Calculated properties

r2SCAN+rVV10 run on CdxFe1−xSe (x = 0.938) in P6_3mc, randomly mixed alloy finished: E_f = -0.69 eV/atom